Simulation summary

compound	symmetry	case	theory	remark	result
Sr$_{5}$Bi$_{2}$O$_{2}$	P4/mmm	-	DFT-LDA	-	bulk modulus 55 GPa
Co$_{3}$PtNi$_{2}$	-	slab cut parallel to the (001) plane, approximately 10 Å thick, with Fe on the outermost Co sites	HSE06 hybrid DFT	-	calculated band gap 0.00 eV
MgIn$_{2}$As$_{2}$	P6$_{3}$/mmc	(11$\bar{2}$0)-oriented surface, t$_{film}$ = 8.1 Å	DFT (PBEsol)	-	surface energy 0.64 J/m2
SrCa$_{4}$Ag$_{2}$	P2$_{1}$/m	-	DFT (PBEsol)	-	density of states within about 0.4 eV of the Fermi level 0.862 states/eV per atom
MgSnSi$_{2}$O$_{6}$	R3	atomically thin sheet, layer number N = 1	HSEsol	-	calculated band gap 4.65 eV
SrTcO$_{3}$	C2/m	-	PBEsol+DMFT	-	largest lasting moment of a d shell in the paramagnet 0.000 μB; largest instantaneous moment of a d shell 1.685 μB
RhIn$_{2}$S$_{4}$	Imma	neutral In interstitial (In$_{i}$), 28 atoms per supercell	r2SCAN meta-GGA	-	density of states within about 0.4 eV of the Fermi level 0.169 states/eV per atom
Ta3WMo8	P1	neutral Ta vacancy (site 2 of 3), 24-atom cell	r2SCAN+SOC	-	density of states within about 0.4 eV of the Fermi level 0.624 states/eV per atom
Pt$_{4}$Sn$_{3}$GeSe$_{4}$	P1	-	r2SCAN0	-	calculated band gap 1.53 eV
Li$_{5}$AuO$_{4}$	C2/m	O-site P (P$_{O}$), on 1 of 16 sublattice sites	r2SCAN+rVV10	-	net spin moment of the cell 1 μB; largest spin moment on one atom 0.404 μB
Mg$_{2}$Zr$_{3}$Pd$_{3}$	P6$_{3}$/mcm	neutral Mg antisite on the Zr site (Mg$_{Zr}$), 32 atoms per supercell	SG4	-	density of states within about 0.4 eV of the Fermi level 0.765 states/eV per atom
Ba$_{2}$Mg$_{2}$SiGe	Pmc2$_{1}$	-	r2SCAN meta-GGA	-	elastic Debye temperature 248.4 K
InGa$_{3}$P$_{2}$As$_{2}$	Pmm2	neutral As monovacancy (V$_{As}$) (next to 4 Ga), 32-atom supercell, elemental reference states	PET-OMat-S (machine-learned potential)	-	defect formation energy 2.94 eV
BaScP$_{2}$O$_{8}$	P$\bar{3}$m1	neutral Li interstitial (Li$_{i}$), 36 atoms per supercell	DFT-LDA	-	density of states within about 0.4 eV of the Fermi level 0.613 states/eV per atom
LuSc3Nb4Si4	I4mm	-	r2SCAN meta-GGA	-	volume 18.9 Å³/atom
InAl$_{2}$PAs$_{2}$	P3m1	neutral Al monovacancy (V$_{Al}$) (site 3 of 4), 48 atoms per supercell	rev-vdW-DF2	doubtful	net spin moment of the cell 0.998 μB